We ran PET-MAD-S 1.6 (machine-learned potential) on Cu2GaBSe4 (#40) and found that its volume per atom is 19 A^3/atom.
We ran r2SCAN meta-GGA on BaAgVTe3 (#11) and found that its volume per atom is 30 A^3/atom.
When Cd2HgZn2Se5 (#160) is calculated with HSE06 hybrid DFT, the volume per atom is 27 A^3/atom.
We ran DFT (PBEsol) on Sr2ZrTiO6 (#87) and found that its volume per atom is 13 A^3/atom.
When VMoRu (#129) is calculated with DFT (PBEsol), the volume per atom is 14 A^3/atom.
We ran MACE-MPA-0 (machine-learned potential) on Zr3Ti2Ag (#123) and found that its volume per atom is 20 A^3/atom.
We ran r2SCAN+SOC on La2Au3CuAl4 (#115) and found that its volume per atom is 20 A^3/atom.
We ran Stillinger-Weber (force field) on Cd8TeSe4S3 (Cm) and found that its volume per atom is 27 A^3/atom.